AuRb4I3 (Cmmm) (at 2 GPa) was studied in DFT (PBEsol) (remark: without LO-TO splitting), where its top optical phonon equals 113 cm-1.
L10 FePt (P4/mmm) (at 12 GPa) was studied in MACE-MPA-0 (machine-learned potential) (remark: without LO-TO splitting), where its top optical phonon equals 241 cm-1.
Within DFT (PBEsol), NiCuBa2Ge6 (Amm2) (remark: without LO-TO splitting) is found to have a top optical phonon of 221 cm-1.
Al3GaN4 (R-3m) (+0.75% uniaxial strain along [1-100]) was studied in DFT (PBEsol) (remark: without LO-TO splitting), where its top optical phonon equals 802 cm-1.
Y2SbSe (R-3m) was studied in DFT-LDA (remark: without LO-TO splitting), where its top optical phonon equals 203 cm-1.
InPdBaSi2 (I4mm) was studied in hybrid DFT (HSE06) (remark: without LO-TO splitting), where its top optical phonon equals 269 cm-1.
RuAu2Br6 (R-3) (on the lattice of Ag2RuBr6) was studied in rVV10 (remark: doubtful; without LO-TO splitting), where its top optical phonon equals 215 cm-1.
Within hybrid DFT (HSE06), chalcopyrite silver gallium telluride (+3.6% shear strain between [100] and [001]) (remark: without LO-TO splitting) is found to have a top optical phonon of 205 cm-1.